Simulation summary

Task: estimate the r²SCAN+rVV10 result for K3OI (Pm-3m).
Answer: calculated band-gap energy 1.58 eV

Task: estimate the HSE06 result for As1 La1 S1 (Pnma, #62).
Answer: calculated band-gap energy 0.59 eV

Q: What does HSE06 give for Cu2 Mg1 Se3 Si1 Te1 (Cm, #8)?
A: The calculated band-gap energy is 1.82 eV.

Q: What does HSE06 give for As3 K1 Si3 (Pbam, #55)?
A: The calculated band-gap energy is 2.04 eV.

Q: What does HSE06 give for O9 W2 Zn3 (P2₁/m, #11)?
A: The calculated band-gap energy is 5.25 eV.

Q: What does HSE06 give for strontium azide (P2₁/m, #11)?
A: The calculated band-gap energy is 5.20 eV.

Task: estimate the HSE06 result for Mg3 Se4 Zn1 (P4̄3m, #215).
Answer: calculated band-gap energy 3.17 eV

Q: What does G0W0 with spin-orbit coupling give for La2O2Te (I4/mmm)?
A: The calculated band-gap energy is 3.18 eV.